formula; case; method; remark; TS Ni···N distance (bond cleavage) [Å]; transition-state N–H distance for the bond being formed [Å]; magnitude of the imaginary vibrational wavenumber at the saddle point, slab kept rigid [cm-1]; net Bader charge on the adsorbate in the activated complex [e]; ZPE(TS) − ZPE(reactant state) [eV]
the reaction Ni(Me-amd)2* + H* → Ni(Me-amd)* + HMe-amd* on Ni(111); HMe-amd: N,N'-dimethylacetamidine, Me-amd: N,N'-dimethylacetamidinate; rev-vdW-DF2; "the saddle is only one stage's, and another may be higher; DFT didn't follow the whole path"; 1.96; 1.43; 1150; -0.40; -0.09